When Rh(CH2CHCHCH2) adsorbed on the Rh(100) surface is calculated with rev-vdW-DF2, the minimum Rh-Rh bond length between adsorbate and surface is 2.49 Å, the smallest bond length between C of the adsorbate and Rh of the surface is 2.10 Å, the length of the longest Rh-C bond within the adsorbed species is 2.18 Å and the longest C-C bond length in the adsorbate is 1.46 Å.